Computed values

Calculations on trigonal TiPtS3Se (No. 156) with HSE06+D3(BJ) yield a ΔEf of -0.65 eV per atom. With HSE06 hybrid DFT, we obtain for tetragonal CaAu2In (No. 123) a ΔEf of -0.50 eV per atom.